DFT results

| Crystal | System | Method | Remark | Result |
|---|---|---|---|---|
| CH3CHC(ads) → CH2CHC(ads) + H(ads) on the Ru(10-11) surface | - | r2SCAN+rVV10//rev-vdW-DF2 | the same calculation in rev-vdW-DF2 missed its lab check | intrinsic activation energy of the surface step, from the adsorbed reactant 0.22 eV |
| the reaction C6H6* → cyclo[CCHCHCHCHCH]* + H* on Si-terminated C54-TiSi2(111) | - | optB88-vdW//rev-vdW-DF2 | the same calculation in rev-vdW-DF2 missed its lab check | intrinsic activation energy of the surface step, from the adsorbed reactant 1.23 eV; Ea,app (from the gas-phase reactant) 0.65 eV |
| CH4(ads) → CH3(ads) + H(ads) on the Ir(111) surface | - | RPBE//rev-vdW-DF2 | - | intrinsic activation energy of the surface step, from the adsorbed reactant 0.91 eV; Ea,app (from the gas-phase reactant) 1.00 eV |
| the reaction SiCl2F* → SiClF* + Cl* on Si-terminated TaSi2(10-12) | - | RPBE//rev-vdW-DF2 | - | intrinsic activation energy of the surface step, from the adsorbed reactant 0.29 eV |
| surface step Si3H8(ads) → SiH3SiHSiH3(ads) + H(ads) on CsCl-structured RuSi(110) with mixed Ru/Si termination | - | optB88-vdW//rev-vdW-DF2 | the same calculation in rev-vdW-DF2 missed its lab check; an adsorbate has partly split; the surface itself rearranges; it probably has a faster way to split | intrinsic activation energy of the surface step, from the adsorbed reactant 0.60 eV |
| reaction MoH2(Cp)* → MoH(Cp)* + H* on Si-terminated tetragonal MoSi2(112) | - | optB88-vdW//rev-vdW-DF2 | the same calculation in rev-vdW-DF2 missed its lab check | intrinsic activation energy of the surface step, from the adsorbed reactant 0.02 eV |
| the reaction Ti(N(CH3)2)4* → Ti(CH3NCH2)(N(CH3)2)3* + H* on Al-terminated Al3Ti(110) | - | optB88-vdW//rev-vdW-DF2 | the same calculation in rev-vdW-DF2 missed its lab check; the barrier may be too low, as DFT didn't follow the whole path | intrinsic activation energy of the surface step, from the adsorbed reactant 1.32 eV; Ea,app (from the gas-phase reactant) -0.34 eV |
| acetylacetonate release AlH2(acac)* → AlH2* + acac* on molybdenum (110) | acac: acetylacetonate | rev-vdW-DF2 | this method missed its lab check; DFT didn't follow the whole path | intrinsic activation energy of the surface step, from the adsorbed reactant 0.35 eV; Ea,app (from the gas-phase reactant) -3.18 eV |